First-principles data

SiHF3 adsorbed on Si-terminated C54-TiSi2(111) / detailed balance with unit sticking on optB88-vdW//rev-vdW-DF2 (remark: the same calculation in rev-vdW-DF2 missed its lab check on binding energies; a pose with a barely broken bond is lower; some starts fell apart, so it may be short-lived) / log10 of the desorption rate constant in s⁻¹ (200 °C) 12.9 / log10 of the desorption rate constant in s⁻¹ (300 °C) 13.2 / log10 of the desorption rate constant in s⁻¹ (400 °C) 13.3
Rh(111)/TaSi₂(0001) (fcc/C40) heterointerface, bottom-to-top order, commensurate at 3:1 surface unit cells, ≤1.3% strain, close-packed directions aligned / r²SCAN (remark: this method missed its lab check; an idealized interface; it has moments that may be an artifact) / work of adhesion (between the lower Rh and the upper TaSi2) 5.32 J/m²
amorphous InGaZnO4 of low density (5.24 g/cm³), O atom (bonded to 1 Ga and 2 Zn; 3.16 Å from the defect) at interstitial H (charge -1; as a hydroxyl; nearest metals Zn at 2.3 Å, Zn at 2.6 Å, In at 2.9 Å, In at 3.0 Å and In at 3.3 Å) / r²SCAN (remark: not checked against measurements; a learned potential made the glass; metals trap two of the electrons, and in HSE06 such forms are almost never as stable as charge +1; without the cell's charged background, about 0.2 eV higher per unit of positive charge; with the core hole its sign may differ) / initial-state O 1s binding-energy shift (relative to its element's mean in the defect-free film) -0.14 eV / initial-state O 1s binding-energy shift (relative to the same atom without the defect) -0.02 eV
gas-phase reaction SbMe2(nPr) → SbMe2 + nPr / r2SCAN-D4//PBE0-D3(BJ) / bond dissociation enthalpy at 298 K 212.9 kJ/mol
gas-phase dissociative electron attachment e⁻ + EtCHO → CH2CH2CHO⁻ + H, parent molecule: propanal / B2GP-PLYP-D3(BJ)//ωB97X-D3(BJ) (remark: not checked against measurements) / thermochemical threshold energy at 0 K 3.61 eV
β-Si₃N₄, Si interstitial, charge -1, spin 1/2, about Cs symmetry, nucleus: N with 3 Si at 1.70 to 1.83 Å, 2.85 Å from the atom with the most spin, mean of 2 alike / HSE06 / principal ¹⁴N hyperfine value (smallest in size) 3.78 MHz / principal ¹⁴N hyperfine value (middle in size) 3.91 MHz / principal ¹⁴N hyperfine value (largest in size) 10.5 MHz / core-polarization part of the isotropic ¹⁴N hyperfine coupling -2.02 MHz
atomic H adsorbed on α-quartz SiO2(10-10) with 7.6 vicinal silanols per nm², surface concentration 0.76E14 cm-2 / r2SCAN+rVV10 / net Bader charge on the adsorbate 0.01 e / vacuum level shift on adsorption -0.01 eV / magnitude of the adsorbate's Hirshfeld spin moment 0.87 μB
β-Ga₂O₃, Br replacing O, 4i site, CN = 3 (Ga), mean d = 1.91 Å / DD-RSH-CAM (remark: the carriers may be the host's own; a charge may not be stable; a further charge may be stable; this method missed its lab check) / highest stable charge 2 e